Q: What does DFT-r2SCAN give for an O atom (bonded to 1 In, 1 Ga and 2 Zn; 3.35 Å from the defect) at interstitial H (charge -1; as a hydroxyl; nearest metals Ga at 2.2 Å, In at 2.6 Å, In at 2.6 Å, Zn at 2.9 Å and In at 3.4 Å) in amorphous InGaZnO4 (cooled at 270 K/ps) (remark: such values missed their lab check; a learned potential made the glass; it may ionize in a larger cell; metals trap two of the electrons, and in HSE06 such forms are almost never as stable as charge +1)?
A: The electric quadrupole coupling constant C_Q of the O-17 nucleus is -2.38 MHz and the electric-field-gradient (EFG) asymmetry η is 0.88.

Q: What does HSE06-D3(BJ)//r2SCAN+rVV10 give for the reaction O-H* + Hf(MeCp)2Me(OMe) → O-Hf(MeCp)2(OMe)* + CH4 (Hf(MeCp)2Me(OMe) = methoxo(methyl)bis(methylcyclopentadienyl)hafnium) at a full inhibitor layer of butylphosphonic acid (bound by BuPO3H2 + OH* → PC4H10O3* + H2O; 3.4 per nm²) on a-SiO2 slab with 4.1 surface OH per nm² (supercell area of 1.45 nm²) (remark: not checked against measurements; from a constrained structure, not a true saddle; one patch of a glass that a learned potential made; the slab has a lower form)?
A: The transition-state energy referenced to the reactants at infinite separation is 3.98 eV, the activation barrier from the adsorbed state is 5.03 eV and the change in transition-state energy on inhibition, inhibited minus uninhibited, most favourable site on each surface is 4.78 eV.